First-principles data

crystal & symmetry & theory & E_form [eV per atom] \\
\hline
SnBaPCl & #160 & PET-OMat-S (machine-learned potential) & -1.2 \\